Computed values

| Compound | Space group | Case | Method | Remark | Result | expt. |
|---|---|---|---|---|---|---|
| c-boron monophosphide | - | - | r2SCAN+D4 | - | hole mass (harmonic mean over directions) 0.267 m_e | - |
| zinc-blende SiGe | F-43m | - | GFN1-xTB (tight binding) | - | hole mass (harmonic mean over directions) 0.209 m_e | - |
| zinc-blende beryllium selenide | #216 | biaxially strained by -2.25% in the (001) plane | PBEsol | - | hole mass (harmonic mean over directions) 0.345 m_e; shear modulus (Hill average) 56.09 GPa; Young's modulus (Hill average) 139.2 GPa; energy relative to the unstrained cell 8.894 meV/atom; mean in-plane stress, positive in tension -3.478 GPa | - |
| beta-strontium carbodiimide | - | biaxially strained by +1.6% in the (0001) plane | mBJ | - | hole mass (harmonic mean over directions) 1.075 m_e | - |
| rock-salt BaSe | Fm-3m | - | PBEsol | - | hole mass (harmonic mean over directions) 0.448 m_e; shear modulus (Hill average) 22.82 GPa; Young's modulus (Hill average) 57.62 GPa; elastic constant C11 93.86 GPa; elastic constant C12 13.73 GPa; elastic constant C44 15.36 GPa | - |
| rhombohedral GaAlN2 | #160 | - | r2SCAN | - | hole mass (harmonic mean over directions) 0.525 m_e | - |
| wurtzite cadmium(II) selenide | #186 | biaxially strained by -1% in the (0001) plane | r2SCAN+rVV10 | - | hole mass (harmonic mean over directions) 0.261 m_e | unstrained CdSe (P63mc): hole mass 0.6 m_e |
| tetragonal Y2AsPO8 | #119 | - | PBE | - | hole mass (harmonic mean over directions) 3.727 m_e; energy of mixing from YPO4 and YAsO4 in the I41/amd structure 5.563 meV/atom | - |
| tetragonal LiAgIn2Te4 | #82 | - | vdW-DF-C09 | - | hole mass (harmonic mean over directions) 0.250 m_e | - |
| cubic Li8Se3S | #221 | - | PBEsol | - | hole mass (harmonic mean over directions) 0.587 m_e; shear modulus (Hill average) 28.46 GPa; Young's modulus (Hill average) 67.93 GPa; highest zone-centre vibration of the computed cell 480.1 cm⁻¹; energy of mixing from Li2S and Li2Se in the Fm-3m structure 4.532 meV/atom; Poisson's ratio (Hill average) 0.194 | - |
| loellingite iron diarsenide | - | -1.5% uniaxial deformation along [100] | r2SCAN | doubtful | hole mass (harmonic mean over directions) 1.713 m_e | - |
| trigonal silicon(IV) selenide (SiSe2) | #154 | - | LDA | - | hole mass (harmonic mean over directions) 0.716 m_e | - |